Task: estimate the r2SCAN+rVV10//rev-vdW-DF2 result for the dissociation of adsorbed Si2H6 into adsorbed SiH3SiH2 and H on the Si-terminated C54-TiSi2(111) surface precovered with 4.4 CH3CH(CH3)O/nm² (1.36 nm² cell) (remark: the same calculation in rev-vdW-DF2 missed its lab check on clean surfaces' barriers; the surface itself rearranges; the layer rearranges into a lower form than its reference; an adsorbed state may be short-lived; the layer has a lower arrangement that the search missed; counts from the reactant's rearranged layer; the top may be too high, as its layer is in a higher form than the reactant's; the search may have missed a lower arrangement of the layer; the barrier may be far too high, as the top wasn't joined to the reactant; no saddle, as the path falls straight to the products; further bonds break past the saddle).
Answer: barrier along the proposed path, relative to the adsorbed reactant 0.83 eV

Task: estimate the RPBE//rev-vdW-DF2 result for surface decomposition of SiF2CH3* to SiFCH3* + F* on the Si termination of tetragonal-phase WSi2(112) (remark: no saddle, as the path falls straight to the products).
Answer: barrier along the proposed path, relative to the adsorbed reactant 0.58 eV